{"compound": "Si5CGe4", "space_group": "Cm", "system": "(010) surface, 7.5 Å film", "method": "r2SCAN", "remark": "doubtful: so small a gap may close between the k-points", "computed energy gap [eV]": 0.06}
{"compound": "Zn3SSeTe", "space_group": "Imm2", "system": "(1 0 0) slab, slab thickness = 8.1 Å", "method": "r2SCAN", "E_surf [J/m²]": 0.36}
{"compound": "La6AgGa", "space_group": "I4/mmm", "system": "(100) surface, 5.3 Å film", "method": "PET-OMat-S (machine-learned potential)", "E_surf [J/m²]": 0.57}
{"compound": "Ti4C2AsP", "space_group": "P-6m2", "method": "HSE06", "DOS near E_F (about ±0.2 eV) [states/eV per atom]": 0.494}